{"formula": "HBr adsorbed on bare MgO(100)", "case": "coverage 0.71 per nm², reacted: split into Br (on Mg) and H (on O), 1 Br-H bond opened", "xc": "rev-vdW-DF2//r²SCAN+rVV10", "remark": "not checked against measurements; other products may be lower", "E_ads for reactive adsorption from the gas phase (negative if exothermic) [eV]": -1.27}
{"formula": "the gas-phase dissociative ionization e⁻ + SiHClI → SiHI⁺ + Cl + 2 e⁻", "xc": "B2GP-PLYP-D3(BJ)//ωB97X-D3(BJ)", "remark": "not checked against measurements", "thermochemical threshold at 0 K [eV]": 11.97}
{"formula": "layered hexagonal GaN alloyed with Ca and Nb (4.17% and 2.08% of the cation sublattice, respectively), flat layers imposed", "case": "zero stress, one Ga45Ca2NbN48 special quasirandom structure (SQS)", "xc": "DFT (r2SCAN)", "remark": "not checked against measurements", "a lattice parameter [Å]": 3.339, "lattice constant c [Å]": 4.726}
{"formula": "Zn and Zr co-doped wurtzite GaN (16.7% and 16.7% of cation sites, respectively)", "case": "(0001) film, -2% biaxial strain, one Ga32Zn8Zr8N48 SQS", "xc": "r²SCAN+rVV10", "remark": "not checked against measurements", "a lattice parameter [Å]": 3.201, "lattice constant c [Å]": 5.301}
{"formula": "gas-phase dissociative ionization e⁻ + ZnMe(hfac) → ZnMe + hfac⁺ (rearranged) + 2 e⁻", "case": "hfac: hexafluoroacetylacetonato", "xc": "ωB97M-V//ωB97X-D3(BJ)", "remark": "not checked against measurements", "thermochemical threshold at 0 K [eV]": 14.44}
{"formula": "amorphous In-Zn-O with In:Zn = 1:1", "case": "Zn atom (bonded to 4 O; 2.87 Å from the defect) at an O vacancy holding two H (charge 0; as two H on metals; the missing O was bonded to 2 In and 1 Zn; nearest metals Zn at 1.9 Å, In at 2.0 Å, In at 2.1 Å, In at 3.1 Å and In at 3.4 Å)", "xc": "DFT (r2SCAN)", "remark": "such values missed their lab check; a learned potential made the glass; includes a lasting rearrangement of the glass", "C_Q(⁶⁷Zn) [MHz]": -19.6, "quadrupolar asymmetry parameter ηQ": 0.67}
{"formula": "amorphous In-Zn-O with In:Zn = 5:1", "case": "12 Zn atoms, undefected host, quenched structure no. 1", "xc": "DFT (r2SCAN)", "remark": "such values missed their lab check; a learned potential made the glass", "⁶⁷Zn C_Q magnitude averaged over all sites [MHz]": 21.6, "⟨abs(C_Q)⟩ of ⁶⁷Zn over the 8 sites with 4 Zn–O bonds each [MHz]": 22.0, "⟨abs(C_Q)⟩ of ⁶⁷Zn over the 4 sites with 5 Zn–O bonds each [MHz]": 20.8}
{"formula": "SiN* dissociation to N* and Si* on the Al/Co-terminated CoAl(110) surface", "xc": "optB88-vdW//rev-vdW-DF2", "remark": "the same calculation in rev-vdW-DF2 missed its lab check", "activation barrier relative to the adsorbed reactant [eV]": 0.75}